MgV3O6 (No. 1) was studied in r2SCAN+U, where its B_0 equals 103 GPa.
Within r2SCAN, D019 WCo3 is found to have a shear modulus of elasticity of 133 GPa and an elastic modulus of 340 GPa.